| formula | symmetry | system | functional | remark | result |
|---|---|---|---|---|---|
| V_O near the a-Al2O3/a-InGaZn4O7 interface | - | 2.6 Å into the amorphous InGaZn4O7 from interface 2, at a site bonded to 3 In, Fermi level at the VBM of amorphous InGaZn4O7, against O2 molecules | HISS | one site in one model; not checked against measurements | defect formation energy in charge state +1 1.06 eV; defect formation energy in charge state 0 4.04 eV |
| Cs (cesium) | P6_3/mmc, #194 | r2SCAN structure | r²SCAN + SOC + Boltzmann transport with a constant mean free path | the same calculation in r2SCAN missed its lab check | 295 K Hall concentration (unsigned, from the mean Hall coefficient) 0.860 ×10²² cm⁻³; ratio of Hall mobility to mean free path (in nm) at 295 K 2.28 cm²/Vs |
| amorphous In-Ga-Zn oxide (In:Ga:Zn = 1:1:4) | - | Zn atom (with a share of the trapped electrons; neighbours O at 1.94, 2.02 and 2.26 Å; nearest metal Ga at 2.62 Å; 1.51 Å from the defect) at an O vacancy (charge 0; the missing O was bonded to 1 In, 1 Ga and 1 Zn; nearest metals Ga at 1.4 Å, Zn at 1.5 Å, In at 2.8 Å, Ga at 3.3 Å and Zn at 3.5 Å) | r2SCAN meta-GGA | a learned potential made the glass | Δns in the atomic sphere relative to the same atom without the defect 0.05 |
| AlN(0001) with its top Al layer fully capped by NH2 and NH3 in a 3:1 ratio | - | surface Al atom (bonded to 3 N, and to Cl of the adsorbate; 1.9 Å below the adsorbate-free surface's top heavy atom) beside reacted Si2Cl6 (split into Cl5H2NSi2 (with NH2 from the slab, with no bond to the surface) and Cl (on Al)), coverage 1.00 per nm² | PBEsol ΔSCF on r²SCAN+rVV10 geometries | its lab check passed, but had no case like this; the slab has an unscreened polarization field; the slab's own field lowers the top's lines by roughly 0.55 eV against the substrate's; its calibration, in a metal, may not carry over; other products may be lower | Al 2p3/2 binding energy (referenced to the vacuum level of the adsorbate-free surface, calibrated to one measured line) 77.39 eV |
| freestanding (112)-oriented tetragonal ZrO2 (P42/nmc) thin film with a thickness of 8 cation layers | - | indexed on a 3.6 × 3.6 × 5.2 Å cell, with 3 × (O added as a peroxide) on each face per 37 Å² cell | r²SCAN+rVV10 | not checked against measurements | cation layer 1–2 spacing change vs. bulk (layer 1 at surface, avg. of both sides) -2.9 %; cation layer 2–3 spacing change vs. bulk (layer 1 at surface, avg. of both sides) 0.3 %; cation layer 3–4 spacing change vs. bulk (layer 1 at surface, avg. of both sides) 3.2 %; cation layer 4–5 spacing change vs. bulk (layer 1 at surface, avg. of both sides) -3.5 % |
| a 6-layer stack of MoS2 in AbA BcB AbA BcB AbA BcB stacking | - | sites lettered from the bottom, anions in capitals | optB86b-vdW | not checked against measurements | VBM relative to the vacuum level above -5.513 eV; E_CBM w.r.t. the vacuum above the top surface -4.556 eV |
| β-Ga2O3 | C2/m | Li on Ga's site next to interstitial H, charge +1, at a 4-fold site of Ga, Cs symmetry, local vibrational mode: the 2nd highest of 2 found about its light atoms, a bend or wag of H across its bond to O | PBEsol at r²SCAN's lattice | further local modes may be missing | harmonic vibrational frequency 846 cm⁻¹ |
| gas-phase reaction Si(OCH3)3(CH2CH2CH3) + C6H5OH → Si(OCH3)2(OC6H5)(CH2CH2CH3) + CH3OH | - | second reactant: a molecular model of a phenolic hydroxyl; surface modeled: an oxidised carbon mask, or a resist | transition-state theory with Eckart tunneling on PBE0-D3(BJ)//ωB97X-D3(BJ) | not checked against measurements | base-10 logarithm of the limiting high-pressure rate constant k∞ in cm³ molecule⁻¹ s⁻¹ at 100 °C -28.7; base-10 logarithm of the limiting high-pressure rate constant k∞ in cm³ molecule⁻¹ s⁻¹ at 200 °C -26.2; base-10 logarithm of the limiting high-pressure rate constant k∞ in cm³ molecule⁻¹ s⁻¹ at 300 °C -24.5; base-10 logarithm of the limiting high-pressure rate constant k∞ in cm³ molecule⁻¹ s⁻¹ at 400 °C -23.4 |
| an isolated pair of neutral Ge and Ba atoms | - | lowest electronic state found, relative to the separate atoms | scalar-relativistic CCSD(T) | not checked against measurements | potential energy of interaction with the atoms 2.6 Å apart -0.698 eV |
| reaction of NH2OH, via its O atom, with the SiO2 cluster model Si(OH)2F-OSiH3 that breaks the Si–O bond in aqueous solution | - | 3 further explicit waters, etchant at 1 mol/L, associative path | ωB97M-V/C-PCM//B3LYP-D4 | this method missed its lab check | G_rel of the reactant complex (RC) at 25 °C, with the infinitely separated reactants set to zero 24.1 kJ/mol; activation free energy from the separated reactants to the first transition state (Si–O bond formation) at 25 °C 42.0 kJ/mol; Gibbs energy change from the separated reactants to the first intermediate (adduct) at 25 °C 22.4 kJ/mol; relative free energy of the second transition structure (H transfer) at 25 °C, with the sum of the isolated reactants set to zero 77.7 kJ/mol; free energy of intermediate 2 (an adduct) with respect to the isolated reactants at 25 °C 72.1 kJ/mol; ΔG(TS3, Si–O cleavage) vs. separated reactants at 25 °C 77.1 kJ/mol |
| Nb7Ru6B8 | P6/m | r2SCAN structure | r²SCAN + SOC + Boltzmann transport with a constant mean free path | the same calculation in r2SCAN missed its lab check; so anisotropic that a polycrystal's value can lie far from the mean | 295 K Hall concentration (unsigned, from the mean Hall coefficient) 2.53 ×10²² cm⁻³; ratio of Hall mobility to mean free path (in nm) at 295 K 1.04 cm²/Vs |
| the aqueous conversion of [Ba(NO3)(H2O)8]⁺ (bicapped square antiprismatic, singlet, ligand bound by 2 O) to [Ba(NO3)(H2O)7]⁺ (capped square antiprismatic, singlet, ligand bound by 2 O) | - | balanced by liquid water; ligand, in any protonation state: nitrate | ωB97M-V/SMD//B3LYP-D4 with 12 explicit outer waters and a learned potential's vibrations | not checked against measurements; unsure by about 10 kJ/mol | standard Gibbs energy change (ΔG°, 25 °C) 0.0 kJ/mol |
| IrO2/AlN/IrO2 stack in short circuit ((0001)-oriented wurtzite film, O-terminated (101) electrodes) | - | 8 cation planes thick, rutile IrO2 strained to fit the film, single domain | r²SCAN+rVV10 | not checked against measurements | lower principal epitaxial strain of the electrode on the film (tensile positive) -2.4 %; first principal strain ε1 of the electrode lattice-matched to the film (tension positive) 3.5 % |
| the gas-phase silylation WCl5 + Si2H6 → W(SiH3)Cl4 + SiH3Cl | - | - | ωB97M-V//ωB97X-D3(BJ) | not checked against measurements; strong spin-orbit coupling is left out | enthalpy of reaction at 298 K -27.1 kJ/mol; reaction Gibbs energy ΔrG at 100 °C and 1 bar -33.0 kJ/mol; reaction Gibbs energy ΔrG at 200 °C and 1 bar -34.3 kJ/mol; reaction Gibbs energy ΔrG at 300 °C and 1 bar -35.4 kJ/mol; reaction Gibbs energy ΔrG at 400 °C and 1 bar -36.5 kJ/mol |
| the reaction cyclo[C(CCH)CHCH(O)CHCHCH]* + O* → cyclo[C(CC)CHCH(O)CHCHCH]* + OH* on Mo(111) | - | - | harmonic transition-state theory on optB88-vdW//rev-vdW-DF2 | the same calculation in rev-vdW-DF2 missed its lab check on barriers | log10 of the forward rate constant in s⁻¹ at 200 °C, per site at unit coverages 2.4; log10 of the forward rate constant in s⁻¹ at 300 °C, per site at unit coverages 4.3; log10 of the forward rate constant in s⁻¹ at 400 °C, per site at unit coverages 5.6; log₁₀(k_−1/s⁻¹), reverse step, per site with θ = 1 for each reacting adsorbate, T = 300 °C 4.1 |
| H-terminated Si(110) (apart from the reaction site) | - | band of the rock of CH3 bonded to Si (mixed with the wag of SiH2 bonded to C and Si; Si-C stretch of CH3 bonded to Si; the lower in wavenumber of 2 such; one mode per cell) at the reacting site after the step SiH3CH3(g) → SiH2CH3* + H* (at two bonded surface atoms (bare Si and bare Si)), 1.3 nm² cell | r²SCAN+rVV10 | the product may have lower forms | harmonic frequency 675 cm⁻¹; harmonic vibrational frequency upon H-to-D isotopic substitution 502 cm⁻¹ |
| (0001) face of ruthenium with 25% of its hcp hollows filled by oxygen in a 2×2 superstructure | - | O atom (bonded to 3 Ru of the surface) of reacted N2O (split into N2 (on Ru) and O (on Ru)), coverage 0.99 per nm² | r²SCAN+rVV10 | other products may be lower | shortest O–Ru_surf bond distance 1.96 Å; longest adsorbate–surface O–Ru bond 2.01 Å; height z (z = 0 at the top heavy atom of the adsorbate-free surface) 0.1 Å |
| gas-phase dissociative electron attachment e⁻ + borazine → H5B3N3 (SMILES [B]1NBNBN1) + H⁻ | - | - | ωB97M-V//ωB97X-D3(BJ) | not checked against measurements | thermochemical reaction threshold ΔE(0 K) 3.90 eV |
| alpha-alumina | R-3c, #167 | point defect V_Al, net spin 3 μB at charge 0 and 2 μB at charge -1 | DD-r²SCAN | the spin is unsure; such values missed their lab check | energy released on relaxing charge state 0 from the equilibrium geometry of charge state -1 to its own 1.57 eV; Huang–Rhys factor in charge state 0, starting from the geometry of charge state -1 22; effective mode energy in charge state 0, one-dimensional 0/-1 configuration coordinate 64 meV; energy released on relaxing charge state -1 from the equilibrium geometry of charge state 0 to its own 1.52 eV; Huang–Rhys factor in charge state -1, starting from the geometry of charge state 0 21; effective mode energy in charge state -1, one-dimensional 0/-1 configuration coordinate 66 meV |
| gas-phase bond cleavage in POBr⁻ yielding PO + Br⁻ | - | - | ωB97M-V//ωB97X-D3(BJ) | not checked against measurements | reaction energy for dissociation at 0 K 1.30 eV |
| clean Si(001)-(2×1) surface | - | neutral P atom on Si's site, 2.36 nm² cell | rev-vdW-DF2//r²SCAN+rVV10 | r2SCAN+rVV10 missed its lab check | segregation energy from layer 9 to layer 6, negative if favorable -0.12 eV |
| isolated neutral Al–Ta atom pair | - | lowest electronic state found, relative to the separate atoms | scalar-relativistic LDA | not checked against measurements | potential energy of interaction with the atoms 0.25 Å apart 8956.4 eV; potential energy of interaction with the atoms 0.3 Å apart 5675.9 eV; potential energy of interaction with the atoms 0.35 Å apart 3780.9 eV; potential energy of interaction with the atoms 0.4 Å apart 2625.3 eV; potential energy of interaction with the atoms 0.45 Å apart 1873.8 eV; potential energy of interaction with the atoms 0.5 Å apart 1356.8 eV |
| intact O2 molecule in the interstitial space of amorphous In–Ga–Zn oxide (In/Ga/Zn = 2/3/1) | - | charge 0, as a triplet O2 molecule, with O bonded to no metal, and O bonded to no metal | r2SCAN meta-GGA | a learned potential made the glass | distance between the two bonded oxygen atoms 1.213 Å; highest harmonic wavenumber of the defect with the host atoms frozen 1533 cm⁻¹; average partial charge of that oxygen from Bader analysis -0.07 e |
| substitutional Al on the Hf site with a paired O vacancy at the 180° domain boundary on the (010) plane in polar Pca2₁ HfO2 | - | with the tetragonal pattern kept and the polar layers in register, charge +1, defect at (0, 0, 0) and (-0.25, -0.25, 0.25) of the non-polar parent's cell, 3-fold O site, one defect per 53 Å² of wall, wall moving with oxygen staying in its cation tetrahedron | HSE06 on r²SCAN+rVV10 geometries | not checked against measurements | pristine-wall migration barrier for the same area of wall 0.254 eV |